a mean-field microkinetic model on r2SCAN+rVV10//rev-vdW-DF2 (worse than guessing on published processes) run on thermal ALD Cu from Cu(hfac)(COD) with subsequent (CH3)3CNH2 exposures on Cu(111), doses: 10 Pa for 2 s then 100 Pa for 10 s, with 5 s purges, cod: 1,5-cyclooctadiene, hfac: hexafluoroacetylacetonate (remark: this model missed its lab check; the precursor already loosens a ligand as it lands; the model has no sink for the precursor's carbon, so any that stays limits growth; no growth of Cu, with solid C favoured; that may be false, as this functional puts deposition too far uphill) finished: net growth per cycle (GPC) of Cu at 200 °C = 0.00 atoms/nm², net growth per cycle (GPC) of Cu at 300 °C = 0.00 atoms/nm², net growth per cycle (GPC) of Cu at 400 °C = 0.00 atoms/nm²